compound; system; method; remark; result
hydrogenated amorphous silicon carbon nitride (SiCN:H) with 39 at.% H (model composition Si36N22C28H54); reaction Si-CH3 + HBr → Si-Br + CH4 of one molecule with one Si-CH3 bond, at one 1.86 Å bond picked as typical, with the attacked Si bonded to 2 N and 2 C, and the leaving C to 3 H and 1 Si at angles of 110°, 110° and 113° to the bond; PBE0-D3(BJ) on r²SCAN+rVV10 geometries; the glass is a bond-switching model; "computed zone-center band gap of the bare supercell before adding the molecule 5.67 eV; computed HOMO–LUMO gap of the reactant-complex cell at Γ 5.63 eV; computed supercell band gap at Γ in the product state 5.65 eV"
phosphorus-doped oxide (PSG) with 1 P per 8 Si (Si32P4O74 cell); reaction P=O + H2O → P(OH)-OH of one molecule with one P=O bond, at one 1.45 Å bond picked as typical, with the attacked P bonded to O at 1.45, O at 1.57, O at 1.57 and O at 1.58 Å, and the double bond's O to 1 P; PBE0-D3(BJ) on r²SCAN+rVV10 geometries; the glass is a bond-switching model; "computed zone-center band gap of the bare supercell before adding the molecule 7.93 eV; computed HOMO–LUMO gap of the reactant-complex cell at Γ 7.24 eV; computed electronic gap of the cell at k = 0 in the transition state (TS) 7.16 eV; computed supercell band gap at Γ in the product state 7.86 eV"